DFT results

[r2SCAN] TaC (space group Fm-3m, no. 225), (111) slab, stepped cleavage, slab 15.5 Å thick, in-plane lattice vectors of 6.31 and 6.31 Å at 60° to each other, carbon atom 0.95 Å deeper than the top atom of one face: net Bader charge = -1.61 e, minimum C-Ta distance = 1.977 Å
[r2SCAN] amorphous In-Zn oxide (In:Zn = 1:3), Zn atom (neighbours O at 1.91, 1.94, 1.96 and 1.98 Å; nearest metal Zn at 2.91 Å; 2.41 Å from the defect) at interstitial H (charge +1; as a hydroxyl; nearest metals Zn at 2.4 Å, Zn at 2.4 Å, Zn at 2.5 Å, Zn at 2.9 Å and Zn at 2.9 Å) (remark: not checked against measurements; a learned potential made the glass; without the cell's charged background, about 0.2 eV higher per unit of positive charge; with the core hole its sign may differ): initial-state ΔBE(Zn 1s) vs. the Zn mean in the defect-free film = 0.10 eV, initial-state ΔBE(Zn 1s) vs. the same atom without the defect = 0.42 eV